Simulation summary

Compound, Symmetry, System, Theory, Remark, Highest Γ-point phonon frequency [cm⁻¹]
ordered BaS0.25Se0.75, No. 123, on the lattice of Sr4SSe3, PET-OMat-S (machine-learned potential), without LO-TO splitting, 232
CdAlSbS, No. 160, -, r2SCAN, without LO-TO splitting, 409